Simulation summary

| Compound | Symmetry | Functional | Longitudinal speed of sound in a polycrystal [km/s] | Transverse speed of sound in a polycrystal [km/s] | Elastic Debye temperature [K] | lab value |
|---|---|---|---|---|---|---|
| Nb2WMo | Fm-3m | SevenNet-0 (machine-learned potential) | 5.018 | 1.812 | 238.2 | - |
| Ta3Ga2N | P4132, no. 213 | PET-MAD-S 1.6 (machine-learned potential) | 5.055 | 2.933 | 400.4 | - |
| ScMo2Al3In | Fmm2, no. 42 | PBEsol | 6.417 | 3.690 | 473.8 | - |
| Fe2Pd7 | Fmmm | PBEsol | 5.084 | 2.514 | 348.3 | - |
| Al6N4AsP | Cm, no. 8 | PBEsol | 8.582 | 4.750 | 666.4 | - |
| Cs2Rh2Se3S | Cm | PBEsol | 4.018 | 2.245 | 258.7 | - |
| Cu3NiSe4 | P-43m, no. 215 | r²SCAN | 2.771 | 1.473 | 179.1 | - |
| Al2B4SbPAs4 | Cm | PBEsol | 6.586 | 3.939 | 508.1 | - |
| cubic CaGeO3 perovskite | - | LDA | 8.592 | 5.055 | 770.3 | CaGeO3 (cubic): longitudinal speed of sound = 8.15 km/s (polycrystal, sample density 4.87 g/cm3); CaGeO3 (perovskite, Pnma): transverse speed of sound = 4.59 km/s (isotropic aggregate) |
| FePd3Cu | Cmcm | PBEsol | 5.173 | 2.583 | 362.7 | - |
| CsRb3Pd2H4 | Amm2, no. 38 | N12 | 2.237 | 1.240 | 141.1 | - |
| Al2InB3P3Sb3 | P31m, no. 157 | r²SCAN | 6.082 | 3.636 | 439.5 | - |